Computed values

* unsupported 6-cation-layer ZrO2 (111) slab cleaved from the monoclinic P21/c phase, clean, 1 Ge-for-Zr substitution per surface cell of 49 Å², dopants in the outermost cation layer: one-shot HSE06 on r2SCAN+rVV10 orbitals and geometries (remark: not checked against measurements; includes a lasting rearrangement of the host) energy of solution of germanium from rutile GeO2, forming monoclinic ZrO2 0.197 eV per Ge
* a free-standing (-111) film of 6 cation layers cut from monoclinic (P21/c) Hf0.5Zr0.5O2, Hf and Zr in alternate planes, with 2 H2O taken up on each face, doped with 1 Ge for Hf per 44 Å² cell, dopants in the outermost cation layer at the face with the higher vacuum level before doping: r2SCAN+rVV10 (remark: not checked against measurements; includes a lasting rearrangement of the host) energy of solution of germanium from rutile GeO2, forming monoclinic HfO2 0.483 eV per Ge